compound & symmetry & system & method & remark & electron affinity [eV] \\
\hline
Cd$_4$HgSe$_5$ & R3m, rhombohedral & (11-20) face, 6.5 Å thin film & PBEsol & - & 4.28 \\
ClSbSe & - & $\mathrm{I_{Cl}}$ in a sheet, 1-in-12 replacement & rVV10 & doubtful & 4.66 \\
SiTe$_3$Y & P-31m, trigonal & 2D form, 3-layer stack & v2-sregTM & - & 4.77 \\
Cd$_5$S$_3$Se$_2$ & Cm, monoclinic & (0 1 0) face, 6.3 Å thin film & optB88-vdW & - & 4.06 \\
C$_2$SiTi & Pmc2$_1$, orthorhombic & (1 1 0) face, 11.4 Å thin film & r²SCAN & - & 3.41 \\
Ni$_4$O$_5$Zn & - & (001)-cut slab, approx. thickness: 7 Å, orientation: {110} (parent cubic basis), substitution: Mn for outermost Ni & PBEsol+U & - & 3.71 \\
rubidium hexabromotellurate(IV) (Rb$_2$TeBr$_6$) & I4/m, tetragonal & (1 0 1) face, 12.4 Å thin film & TASK & - & 3.26 \\
CsGaHg$_2$Se$_4$ & I222, orthorhombic & (0 0 1) face, 4.6 Å thin film & PBEsol & - & 3.26 \\
HgMg$_2$Se$_5$Zn$_2$ & I-4m2, tetragonal & (1 0 0) face, 4.1 Å thin film & r²SCAN & - & 3.57 \\
BiOS & I4/mmm, tetragonal & (1 0 0) face, 7.8 Å thin film & PBEsol & - & 3.79 \\
Na2ThF6 & P321 & (10-10) surface, 10.4 Å film & HISS & - & 0.75 \\
Al$_2$In$_3$P$_5$ & C2/m, monoclinic & (0 1 0) face, 3.7 Å thin film & PBEsol & - & 4.67 \\